At the r2SCAN on r2SCAN+rVV10 geometries level, a free-standing (101) film of 8 cation layers cut from polar orthorhombic (Pca21) Hf0.5Zr0.5O2 (polar axis c, Hf and Zr in alternate planes, with 1 HF taken up on each face per 37 Å² cell) (remark: not checked against measurements; it may have no barrier to the lower form; sensitive to the arrangement of H; only metastable) shows an E_vac at the face with positive polarisation charge referenced to E_vac at the face with negative polarisation charge of -2.22 eV.